DFT results

compound; symmetry; functional; polycrystalline transverse sound velocity [km s⁻¹]; θD from elastic constants [K]
ScHf2ZrN; Cmcm; PET-OMat-S (machine-learned potential); 2.628; 327.3